With r2SCAN+rVV10, we obtain for tetragonal Hf0.5Zr0.5O2:S (P42/nmc), 1.56% anion-site substitution (fully relaxed, single Hf16Zr16O63S SQS) (remark: not checked against measurements) a shortest pseudocubic lattice parameter of 5.093 Å, a median of the three pseudocubic lattice parameters of 5.095 Å and a pseudocubic long-axis length of 5.241 Å.
Calculations on tetragonal (P42/nmc) ZrO2 with Pr on 12.5% of the cation sites and compensating vacancies on 3.12% of the O sites (stress-free, one quasi-random Zr28Pr4O62 cell) with r2SCAN+rVV10 (remark: not checked against measurements) yield a shortest pseudocubic lattice parameter of 5.151 Å, a median of the three pseudocubic lattice parameters of 5.154 Å and a pseudocubic long-axis length of 5.195 Å.
With r2SCAN+rVV10, we obtain for gallium-doped ZrO2 in the polar Pca2_1 phase, Ga on 12.5% of cation sites with compensating V_O on 3.12% of O sites (in-plane cell vectors of the polar phase's (111) plane scaled by 0% biaxial strain, own orientation of lowest energy, one special quasi-random Zr28Ga4O62 cell) (remark: not checked against measurements; the best-oriented polar phase is strongly distorted) a shortest pseudocubic lattice parameter of 5.034 Å, a median of the three pseudocubic lattice parameters of 5.090 Å and a pseudocubic long-axis length of 5.264 Å.
With r2SCAN meta-GGA, we obtain for antipolar orthorhombic (Pbca) Hf0.75Zr0.25O2 doped with 6.25 cat.% Sc, charge-compensated by oxygen vacancies on 1.56% of the O sites (fully relaxed, single Hf23Zr7Sc2O63 SQS) (remark: not checked against measurements) a shortest pseudocubic lattice parameter of 5.017 Å, a median of the three pseudocubic lattice parameters of 5.082 Å and a pseudocubic long-axis length of 5.232 Å.